Computed values

compound	symmetry	system	method	remark	result
Al2Ru3B2	Cmmm, no. 65	r2SCAN structure, axes c < a < b	r2SCAN + Boltzmann transport with a constant mean free path	this method missed its lab check; the bands' parts of the mean Hall coefficient nearly cancel, so unequal scattering could change even its sign	weak-field ordinary Hall coefficient at 295 K with the magnetic field along the a axis 0.487 ×10⁻¹⁰ m³/C; ordinary RH (B ∥ b, B → 0, 295 K) 0.945 ×10⁻¹⁰ m³/C; low-field ordinary Hall coefficient RH at 295 K for B ∥ c 0.023 ×10⁻¹⁰ m³/C; direction-averaged initial slope dρ_H/dB of the ordinary Hall resistivity at 295 K (negative if electron-like) 0.485 ×10⁻¹⁰ m³/C
monoclinic Ga2O3	-	W dopant on a Ga site, on the Ga site with 6 O neighbours at a mean 2.00 Å, net spin 0 μB at charge +3 and 1 μB at charge +2	r2SCAN	the host also self-traps holes; such energies were too low in their lab check	vertical luminescence energy for valence-band hole capture, initial defect charge +2 0.25 eV; vertical photoionisation energy for hole release from charge state +3 2.29 eV
gaseous GaHMeCl	-	name: chlorohydrido(methyl)gallium	ωB97M-V//ωB97X-D3(BJ)	-	ionisation energy (vertical) 10.52 eV
perovskite-structured KNbO3	-	(001) film at 0% biaxial strain, space group R3m, pseudocubic axes a ≤ b	PBEsol on r2SCAN+rVV10 geometries	not checked against measurements	average Born effective charge of K along the a axis 1.16 e; site-averaged b-axis Born effective charge of potassium 1.16 e; Born effective charge along c averaged over all K ions 1.16 e; average Born effective charge of Nb along the a axis 7.99 e; site-averaged b-axis Born effective charge of niobium 7.99 e; Born effective charge along c averaged over all Nb ions 7.97 e
gas-phase reaction Sn(NCO)4 → Sn(NCO)3 + NCO	-	-	PBE0-D3(BJ)	-	d(Sn-N) to the leaving ligand in the reactant 1.988 angstrom; Σ(Wiberg-Mayer bond orders) to the leaving ligand 0.73; relaxed force constant of the dissociating bond 288 N/m; net charge on the dissociating ligand in the undissociated reactant from Bader analysis -0.61 e; electronic dissociation energy to frozen fragments 364 kJ mol⁻¹
decomposition of adsorbed CH2C(C)C(CHC)CHCHCC to adsorbed CCHCCHCHCC and adsorbed CH2CC on the Ru(10-11) surface	-	-	optB88-vdW//rev-vdW-DF2	not checked against measurements	energy change of the surface reaction, each species adsorbed on its own -0.45 eV
monoclinic (P21/c) Hf0.5Zr0.5O2 with Ge on 6.25% of the cation sites	-	clamped to the polar phase's (111) plane at +2% biaxial strain, in its own lowest orientation, one quasi-random Hf15Zr15Ge2O64 cell	r2SCAN+rVV10	-	mean net Bader charge of Ge 2.51 e; mean net Bader charge of Hf 2.72 e; mean net Bader charge of Zr 2.68 e; mean net Bader charge of O -1.34 e
amorphous InGaZnO_x (In/Ga/Zn molar ratio 2/1/2)	-	Zn atom (bonded to 3 O; to 4 O without the defect; 1.49 Å from the defect) at an O vacancy (charge 0; the missing O was bonded to 1 In, 1 Ga and 2 Zn; nearest metals Zn at 1.5 Å, Ga at 1.7 Å, In at 1.9 Å, Zn at 2.6 Å and Zn at 3.6 Å)	r2SCAN	such values missed their lab check; a learned potential made the glass; the sign means little, as η is near 1	C_Q(⁶⁷Zn) 7.8 MHz; asymmetry parameter η of the electric field gradient tensor 0.90
OH-terminated amorphous SiO2 (4.1 OH nm⁻²)	-	pentakis(dimethylamido)tantalum adsorbed on a full inhibitor layer of acetic acid (bound by AcOH + OH* → C2H3O2* + H2O; 3.4 per nm²), less one molecule per cell,, 1.45 nm² cell	transition-state theory on optB88-vdW//r2SCAN+rVV10	not checked against measurements; one patch of a glass that a learned potential made; the slab has a lower form; with estimated vibrations	molecular desorption activation energy from the local Arrhenius slope at 250 °C 1.02 eV; log10 of the rate constant for non-dissociative desorption in s⁻¹ at 150 °C 7.5; log10 of the rate constant for non-dissociative desorption in s⁻¹ at 250 °C 9.9; log10 of the rate constant for non-dissociative desorption in s⁻¹ at 350 °C 11.4
Si–N bond-breaking reaction between HF and Si(NH2)3-NHSi(OH)3 (silicon nitride in the cluster approximation) under aqueous conditions	-	3 further explicit waters, etchant at 1 mol/L, associative path	PBE0-D3(BJ)/SMD//B3LYP-D4	this method missed its lab check	ΔG(separated reactants → adduct IM3) at 25 °C -18.5 kJ mol⁻¹; ΔG(TS4) vs. separated reactants (Si–N cleavage, 25 °C) -12.9 kJ mol⁻¹; product-complex free energy at 25 °C, referenced to the free reactants -91.4 kJ mol⁻¹
the gas-phase reaction SnI2 → SnI + I	-	-	a collision-limit estimate on ωB97M(2)//PBE0-D3(BJ)	not checked against measurements; spin-orbit coupling is treated only roughly	upper limit of log10 k∞ (k∞ in s⁻¹) at 200 °C -12.4; upper limit of log10 k∞ (k∞ in s⁻¹) at 300 °C -7.5; upper limit of log10 k∞ (k∞ in s⁻¹) at 400 °C -4.1
the gas-phase ion-pair formation e⁻ + GeF2Cl2 → GeFCl2⁺ + F⁻ + e⁻	-	-	ωB97M-V//ωB97X-D3(BJ)	not checked against measurements	thermodynamic threshold (T = 0 K) 10.67 eV
bare W(110)	-	dichlorobis(cyclopentadienyl)hafnium adsorbed on a full inhibitor layer of aniline (bound by aniline → C6H6N* + ½ H2; 2.0 per nm²), 1.48 nm² cell	transition-state theory on optB88-vdW//r2SCAN+rVV10	not checked against measurements; with estimated vibrations	molecular desorption activation energy from the local Arrhenius slope at 250 °C 1.13 eV; log10 of the rate constant for non-dissociative desorption in s⁻¹ at 150 °C 5.2; log10 of the rate constant for non-dissociative desorption in s⁻¹ at 250 °C 7.8; log10 of the rate constant for non-dissociative desorption in s⁻¹ at 350 °C 9.6
gaseous TaCl4	-	name: tantalum tetrachloride	binary-encounter-Bethe (BEB) theory on Hartree-Fock orbitals with an ωB97M-V threshold	not checked against measurements; Hartree-Fock's electronic state may differ from DFT's	peak electron-impact total ionization cross section (TICS) 15.6 Å²; electron energy at the ionization cross section maximum 72 eV
Si (Fd-3m) with Sb on 1.56% of the Si sites (7.7×10²⁰ cm⁻³)	-	periodic array of neutral dopants, at the undoped r2SCAN lattice	r2SCAN	not checked against measurements	Δ(EF − E_CBM) on switching on spin-orbit coupling for the pristine host in the rigid-band approximation (RBA) at the same n-type carrier density 0.000 eV
otherwise H-saturated Ge(001)(2×1)	-	reaction SiHCl3(g) → SiCl3* + H* (dissociative adsorption) at the two atoms of one dimer (bare Ge and bare Ge), 2.56 nm² cell	transition-state theory on HSE06-D3(BJ)//r2SCAN+rVV10	r2SCAN+rVV10 missed its lab check on barriers	log10 of the number of barrier crossings per second per free site from the gas at 1 Torr, 300 °C 0.6; log10 of the number of barrier crossings per second per free site from the gas at 1 Torr, 400 °C 0.7; log10 of the number of barrier crossings per second per free site from the gas at 1 Torr, 500 °C 0.8; log₁₀ of the first-order rate constant for reaction from the adsorbed state, in s⁻¹, at 300 °C 7.1; log₁₀ of the first-order rate constant for reaction from the adsorbed state, in s⁻¹, at 400 °C 7.8; log₁₀ of the first-order rate constant for reaction from the adsorbed state, in s⁻¹, at 500 °C 8.3
fluorinated wz-ZnO(10-10), 11.9 F nm⁻²	-	ligand transfer F* + Hacac → acac* + HF, which hands acac to a top Zn atom (originally bonded to 4 F and 1 O), 1.34 nm² cell	ωB97M-V//r2SCAN+rVV10	not checked against measurements; the surface is metastable, as it has a lower form	initial-state adsorption energy E_ads (negative values indicate binding) -1.24 eV; net reaction energy including product desorption, relative to the separated reactants -0.56 eV; energy of the adsorbed products relative to the separated reactants, before desorption -0.70 eV; energy of the desorbed gaseous product relative to its adsorbed state 0.14 eV; ΔE_rxn (separated reactants → separated products, lowest-energy surface configuration found) -0.85 eV
F on O's site in amorphous InGaZnO4 of low density (5.53 g/cm³)	-	at an O site originally bonded to Ga at 1.87 Å, In at 2.11 Å, In at 2.24 Å, In at 2.42 Å	HSE06	a learned potential made the glass; not checked against measurements; one site in one model; includes a lasting rearrangement of the glass	(-/+) charge transition level below the CBM -0.94 eV
amorphous In-Ga-Zn oxide (In:Ga:Zn = 10:1:1)	-	Zn atom (bonded to 4 O; 3.20 Å from the defect) at an O vacancy holding one H (charge +1; as H on metal; the missing O was bonded to 3 In; nearest metals In at 2.1 Å, In at 2.3 Å, In at 2.4 Å, In at 2.9 Å and Zn at 3.2 Å)	r2SCAN	not checked against measurements; a learned potential made the glass; without the cell's charged background, about 0.2 eV higher per unit of positive charge; with the core hole its sign may differ	ΔEB(Zn 1s, initial state) with respect to the pristine-film Zn average 0.21 eV; initial-state contribution to the Zn 1s binding energy shift, referenced to the same atom with no defect present -0.05 eV
δ-ZnCl2(100)	-	ligand transfer Cl* + HCOOH → HCOO* + HCl, which hands HCOO to a top Zn atom (originally bonded to 4 Cl), 1.82 nm² cell	transition-state theory on RPBE//r2SCAN+rVV10	r2SCAN+rVV10 missed its lab check on barriers; a lower path may exist	common logarithm of the reaction frequency per free site in s⁻¹ at 150 °C, gas supplied at 1 Torr -16.1; common logarithm of the reaction frequency per free site in s⁻¹ at 250 °C, gas supplied at 1 Torr -12.8; common logarithm of the reaction frequency per free site in s⁻¹ at 350 °C, gas supplied at 1 Torr -10.5
Hf adatom on freestanding monolayer 1T-HfSe2	-	-	HSE06	depends on the cell's size; such values missed their lab check	(2-/-) charge transition level above the VBM 1.52 eV; (2-/-) charge transition level below the CBM -0.16 eV; defect level ε(-1/-2) with respect to the vacuum level -4.62 eV
RuAl growth by thermal ALD on the aluminum-terminated (100) surface of RuAl with RuH2(PF3)4 as the first precursor and AlH3(N(CH3)3) as the second	-	doses: 10 Pa for 2 s then 100 Pa for 10 s, with 5 s purges	a mean-field microkinetic model on optB88-vdW//rev-vdW-DF2 (worse than guessing on published processes)	this model missed its lab check; growth from the precursor alone may be false; some by-products' volatility is assumed; the cycles deposit an excess of the co-reactant's metal, off the film's composition, with solid AlP favoured; the amount may depend on the film's assumed reach; the co-reactant alone keeps depositing its own metal	net Al GPC at 400 °C 66000 atoms/nm²; net Ru GPC at 400 °C 1.3 atoms/nm²
amorphous ternary oxide containing indium and gallium in a mole ratio of 1 to 5	-	O atom (bonded to 2 Ga; to 3 Ga without the defect; 2.82 Å from the defect) at interstitial H (charge -1; as a hydroxyl; nearest metals Ga at 2.5 Å, In at 2.6 Å, Ga at 2.7 Å, Ga at 3.0 Å and Ga at 3.1 Å)	r2SCAN	such values missed their lab check; a learned potential made the glass; metals trap two of the electrons, and in HSE06 such forms are almost never as stable as charge +1	¹⁷O quadrupolar coupling constant C_Q -4.98 MHz; asymmetry parameter η of the electric field gradient tensor 0.81
zirconium-doped wurtzite Zn0.67Mg0.33O (4.17% of the cation sites) with 4.17% compensating cation vacancies	-	stress-free, one quasi-random Zn28Mg16Zr2O48 cell	r2SCAN+rVV10	-	calculated density 4.682 g/cc; effective polar phonon frequency perpendicular to the c axis 442 cm⁻¹; effective frequency of polar phonons polarized along c 323 cm⁻¹
one Ir atom on free-standing pristine monolayer InSe	-	at the transition state for passing through	r2SCAN+rVV10	-	energy required to deform the sheet 2.00 eV
GaN	-	O in an interstitial position, net spin 1 μB at charge +1 and 0 μB at charge 0	r2SCAN	the same atoms are lower as another defect; other motions may carry the capture; from an extrapolated curve; such barriers missed their lab check, and real ones can be far lower	Eb (Marcus), electron capture, q = +1 0.15 eV
CCHCHCC adsorbed on Mo(111)	-	-	optB88-vdW//rev-vdW-DF2	the same calculation in rev-vdW-DF2 missed its lab check	E_f (vs. CH4(g), H2(g)) 4.44 eV
c-C(CCH)CCHCHCH on CoAl(110) with mixed Al/Co termination	-	-	r2SCAN+rVV10//rev-vdW-DF2	the same calculation in rev-vdW-DF2 missed its lab check; the slab's lower magnetic state isn't used	E_f (vs. CH4(g), H2(g)) 8.56 eV
bare GaAs(110) surface	-	reaction AsH3(g) → AsH2* + H* (dissociative adsorption; AsH2 goes to the Ga atom and H to the As atom) at two bonded surface atoms (bare Ga and bare As), 1.35 nm² cell	r2SCAN+rVV10	-	net charge of the reacting Ga atom from Bader analysis of the transition state 0.72 e; net charge of the reacting H atom from Bader analysis of the transition state 0.01 e
gas-phase ion-pair formation e⁻ + B(tBu)Cl2 → B(tBu)Cl⁺ + Cl⁻ + e⁻	-	-	CCSD(T)//ωB97X-D3(BJ)	not checked against measurements	thermodynamic threshold (T = 0 K) 8.10 eV
gas-phase reaction cyclo[CH(SiH3)CHCHCHCH] → cyclo[C(SiH2)CHCHCHCH] + H2	-	-	ωB97M-V//PBE0-D3(BJ)	not checked against measurements	heat of reaction, ΔH, at 298 K 194.0 kJ mol⁻¹
Si4O5N2 (amorphous)	-	reaction Si-O + HF → Si-F + H-O of one molecule with one Si-O bond, at the bond with the lowest transition state found	PBE0-D3(BJ) on r2SCAN+rVV10 geometries	barely checked against measurements; a learned potential made the glass; probably about 0.2 eV too low, to judge by coupled cluster on molecules	energy barrier relative to the most stable pre-reaction complex at the bond 0.71 eV